DFT results

r2SCAN gives Ag1 Mg3 Pd12 (space group P4/mmm) a unit cell dimension a of 3.940 angstrom and a unit cell dimension c of 15.71 angstrom.

HSE12s gives Au2 Pd1 Sn4 (space group C2/m) a density of states N(E) averaged over approximately E_F ± 0.2 eV of 0.296 states/eV per atom.